{"compound": "HfS2 (P-3m1) with 2.08% of the Hf sites occupied by V (3.1×10²⁰ cm⁻³)", "system": "ordered uncharged dopants in a bulk layered crystal, r2SCAN+rVV10-optimized lattice of the undoped material, spin-orbit effects ignored", "method": "r2SCAN on r2SCAN+rVV10 geometries", "remark": "not checked against measurements", "calculated mean energy of the minority-spin V d level in the gap (above the valence band edge) [eV]": 1.23, "calculated bottom of the minority-spin V d level in the gap (above the valence band edge) [eV]": 1.17, "calculated top of the minority-spin V d level in the gap (above the valence band edge) [eV]": 1.27, "filling of the minority-spin V d level in the gap [%]": 0.0, "share on V of the minority-spin V d level in the gap [%]": 74}